Computed values

| Crystal | Space group | System | Functional | Remark | Result |
|---|---|---|---|---|---|
| ordered Cd0.25Zn0.75O | Pm | Ag replacing Zn (AgZn) (site 2 of 3), -1.5% biaxial strain in the (001) plane (indexed on the ordered cell), 1 in 12 | AM05 | - | total spin magnetic moment of the cell 1 μ_B; maximum atom-resolved spin moment 0.287 μ_B |
| BaAsBr | Cc | - | PBEsol | - | formation enthalpy -1.05 eV atom⁻¹ |
| ordered WS0.75Se1.25 | P3m1 | neutral W monovacancy (VW) (site 1 of 4), 36-atom simulation cell | PBE+rVV10L | doubtful | total spin magnetic moment of the cell 0.370 μ_B; maximum atom-resolved spin moment 0.044 μ_B |
| ordered Sb2Se1.5Te1.25S0.25 | - | sheet | PBE | doubtful | ionization energy 4.47 eV |
| InGaSe3 | R32 | Si substituting for Ga, 1 in 6 | r²SCAN | - | lattice parameter a 6.731 Å; c-axis length 18.13 Å; mean dopant-site bond length (CN = 6) 2.557 Å; volume change per atom 0.095 % |
| GeSi2 | C2/m | (001) surface, 13.5 Å film, hydrogen-capped | PBE | - | EA 3.74 eV |
| BiSbTe3 | - | sheet | HSE06@PBE | - | calculated largest eigenvalue gap in the neighborhood of the Fermi level 1.186 eV; calculated occupied-unoccupied gap 1.186 eV |
| ordered Hf0.75Zr0.25S1.25Se0.75 | Cm | vanadium replacing Hf (next to 4 S and 2 Se), 1 of 6 replaced | LDA | doubtful: it includes the strain energy of another functional's geometry | energy of substitution 2.72 eV |
| In2AlAs3 | I-4m2 | - | optB88-vdW | - | calculated bandgap 0.34 eV |
| CuPt-ordered Ga2PAs | R3m | - | revPBE | - | V/N 23.0 Å3/atom |
| lithium selenide | Immm | Zn replacing Li (ZnLi), 6.25% Zn-doped, under +0.5% (110) epitaxial strain | WC | doubtful | total spin magnetic moment of the cell 0.013 μ_B; maximum atom-resolved spin moment 0.003 μ_B |
| MoSTe | P-3m1 | - | GLLB-SC | - | calculated bandgap 0.16 eV |
| Tl3AsSe3 | R3m | S substituting for Se, 1 in 12 | r²SCAN | - | lattice parameter a 10.17 Å; c-axis length 7.098 Å; average nearest-neighbor distance at the doped site 2.239 Å; volume change per atom -0.577 % |
| titanium indium oxide (TiInO3) | R3c | - | PBE | doubtful: the cell and its end members may not have kept one structure | mixing energy relative to Ti2O3 and In2O3 in the R-3c structure 80.90 meV/atom |
| hafnium zirconium selenide (Hf2ZrSe6) | C2/m | sheet, 2 monolayers | rev-vdW-DF2 | - | calculated bandgap 0.33 eV |
| magnesium cadmium zinc oxide (MgCdZnO3) | Cm | (0 1 0) surface plane, d_slab = 5.0 Å | HSE06@PBE | - | calculated min. direct gap 3.245 eV |
| lautite (CuAsS) | Pnma | (001) surface, 8.0 Å film | r²SCAN | - | density of states within about 0.2 eV of the Fermi energy 0.544 states/eV per atom |
| tin platinum sulfide (SnPtS4) | P2/m | - | PBE+D3(BJ) | - | average spacing between adjacent layers 5.298 Å |
| intermetallic Fe3Pt | - | (111) film, thickness ≈ 9 Å, Mn substituted for the outermost Fe | PBE | doubtful | magnetization M 2.52 μB/atom |
| CuSnO2 | P4mm | sheet, 3 layers | PBE+D3(BJ) | doubtful | cleaving energy 0.39 J/m2 |
| calcium cadmium phosphide (CaCd2P2) | P-3m1 | - | PBE+D3 | doubtful: it includes the strain energy of another functional's geometry | formation enthalpy -0.63 eV atom⁻¹ |
| ordered Ge0.5Si0.5O2 | C222_1 | (1 1 0) surface plane, d_slab = 10.0 Å | PBEsol | - | ionization energy 8.06 eV |
| ordered Mo0.5W0.5VO4 | P1 | - | PBEsol | doubtful: this method may have relaxed the cell to another structure than the given one | V/N 10.3 Å3/atom |
| Cu3Au-type AuAg3 | - | (1 1 1) surface plane, d_slab = 4.8 Å | PET-OMAD-S (machine-learned potential) | - | surface energy 0.98 J/m2 |